- Bi$_{2}$IO$_{4}$Yb (P4/mmm), point defect V$_{Bi}$ (q = 0), 32-atom simulation cell, with respect to the elemental phases: TM (remark: doubtful: it includes the strain energy of another functional's geometry) formation energy 7.70 eV
- CoHfSi$_{2}$ (001) surface (Cmcm), 5.8 Å thin film: DFT-PBEsol γ$_{surf}$ 1.88 J m⁻²